PBE0-D3(BJ)/SMD//B3LYP-D4 gives the cleavage of the Hf–O bond by aqueous OH⁻ in the Hf(OH)F2-OHf(OH)3 cluster model of HfO2 (3 additional explicit water molecules, 1 M etchant, hydrolysis) (remark: this method missed its lab check; the change with temperature is unreliable; the metal has fewer neighbors than in many solids, so may react far more easily than its film; the metal may hold too few waters; ωB97M-V's barriers on metals are below measured ones; forms with a further bridge, which can be much lower, were left out) a log10 of the Eyring rate per bond in s⁻¹ (80 °C, 1 mol/L of etchant) of 4.1.

r2SCAN+rVV10 on rescaled rev-vdW-DF2 geometries predicts that outward diffusion of C at the Ni-terminated δ-Ni2Si(100) surface (axes b < a < c, 1.9 C atoms/nm², from its most stable site 2.15 to 4.3 Å deep to that up to 2.15 Å deep) (remark: not checked against measurements; the saddle leads to a state with a displaced host atom) has an overall barrier (without zero-point energy) of 0.70 eV.

DD-PBE0 on HSE06 geometries gives a pair made of the H interstitial and Mg replacing B (H(i)–Mg(B)) in h-boron nitride [P63/mmc, no. 194] (at the measured lattice, charge -1, spin 1/2, about Cs symmetry, nucleus: N with 3 B at 1.44 to 1.49 Å, 4.17 Å from the atom with the most spin, mean of 2 alike) (remark: this charge is never the stable one) an isotropic ¹⁴N hyperfine coupling a of 0.75 MHz, an axial ¹⁴N hyperfine coupling b (A∥ = a + 2b) of 0.14 MHz, a quadrupole coupling eQVzz/h of ¹⁴N of 0.46 MHz and a net spin on the atom (in its Voronoi cell) of 0.002 electrons.

RPBE gives niobium segregated at the Cu(111)∥Ru(0001) coincidence interface (one solute per 0.72 nm² of interface, lattice-matched at 13:12 surface cells with a 16.1° twist, mismatch strain of -2.7% and -2.7% taken up by Ru) (remark: not checked against measurements; an idealized interface, with no sites tried inside the Ru) a segregation energy from a substitutional site in bulk Cu (negative if bound) (most stable site) of -1.27 eV.

r2SCAN-D4/SMD//B3LYP-D4 gives Si–O scission in Si(OH)F2-OH by H2PO4⁻(aq) (associative attack at 1 molar etchant, with 3 more water molecules included explicitly) (remark: this method missed its lab check) a Gibbs energy of the product complex relative to the separated reactants (25 °C) of -0.4 kJ/mol.

PBE0-D3(BJ)/SMD//B3LYP-D4 predicts that the oxidation of the Ge–Ge bond in the germanium cluster model GeH(GeH3)2–GeH3 by ClO⁻ in aqueous solution (one-step oxidation pathway at c_etchant = 1 M, model with 3 additional explicit H₂O) (remark: this method missed its lab check) has a Gibbs energy of the reactant complex relative to the separated reactants (25 °C) of 25.9 kJ/mol, a Gibbs energy of the transition state relative to the separated reactants (2 Ge-O bonds form, Ge-Ge breaks and O-Cl breaks, 25 °C) of 110.1 kJ/mol and a Gibbs energy of the product complex relative to the separated reactants (25 °C) of -275.8 kJ/mol.

r2SCAN on PBEsol geometries predicts that vanadium atoms randomly occupying titanium lattice sites in TiSi2 (titanium disilicide) [Fddd, no. 70] (defect-to-lattice-site ratio 11.9:100, corresponding to 36% of the titanium positions) has a rough share of the projected density of states at the Fermi level (on Ti) of 46 %, a rough share of the projected density of states at the Fermi level (on Si) of 14 % and a rough share of the projected density of states at the Fermi level (on V) of 40 %.

r2SCAN predicts that an O atom (bonded to 2 Ga and 1 Zn; 3.37 Å from the defect) at interstitial H (charge -1; as a hydroxyl; nearest metals Zn at 2.5 Å, Ga at 2.5 Å, Zn at 2.5 Å, Ga at 2.7 Å and Zn at 3.0 Å) in a-InGaZnO (In:Ga:Zn = 1:3:6) (remark: not checked against measurements; a learned potential made the glass; metals trap two of the electrons, and in HSE06 such forms are almost never as stable as charge +1; includes a lasting rearrangement of the glass; without the cell's charged background, about 0.2 eV higher per unit of positive charge; with the core hole its sign may differ) has an initial-state O 1s binding-energy shift (relative to its element's mean in the defect-free film) of 0.07 eV and an initial-state O 1s binding-energy shift (relative to the same atom without the defect) of -0.07 eV.

RPBE-D3//r2SCAN+rVV10 gives GaMe3 adsorbed on hydroxylated monoclinic ZrO2(001), with 7.5 bridging OH per nm² (undissociated, 0.93 molecules/nm²) (remark: not checked against measurements) an adsorption energy (negative if bound) of -0.83 eV.

r2SCAN gives P on C's site next to Sc on Si's site in 4H-SiC [P63mc] (4H polytype, charge 0, on the C site with 4 Si at 1.89 Å and the Si site with 4 C at 1.88 to 1.89 Å) (remark: such values missed their lab check) an initial-state C 1s binding-energy shift from the perfect crystal (mean over 2 atoms 4.9 Å from the defect's centre) of -0.23 eV and an initial-state Si 2p binding-energy shift from the perfect crystal (one atom 5.5 Å from the defect's centre) of 0.32 eV.

r2SCAN+rVV10 gives a gain peak (mostly the O-H stretch of hydrogen-bonded OH bonded to Si; the higher in wavenumber of 2 such) in the infrared difference spectrum (after less before, reacting groups only, field normal to the surface, 20 cm-1 line width) of the step O-H* + Si(nPr)(OMe)3 → O-Si(OMe)3* + C3H8 on a-SiO2 (4.1 OH/nm²) (simulation cell of 1.5 nm²) (remark: such values missed their lab check in r2SCAN+rVV10; one small patch, and a learned potential made the glass; the product may have lower forms) a harmonic wavenumber of 3399 cm-1.

r2SCAN predicts that (100) cleavage of TiRu [Pm-3m, no. 221] (cleavage between adjacent Ti and Ru planes spaced 1.53 Å apart) (remark: r2SCAN probably overstates the clean faces' magnetism) has a traction (at a rigid opening of 0.15 Å) of 22.4 GPa, a traction (at a rigid opening of 0.3 Å) of 35.9 GPa, a traction (at a rigid opening of 0.45 Å) of 42.2 GPa, a traction (at a rigid opening of 0.6 Å) of 43.6 GPa, a traction (at a rigid opening of 0.8 Å) of 41.3 GPa and a traction (at a rigid opening of 1.05 Å) of 32.8 GPa.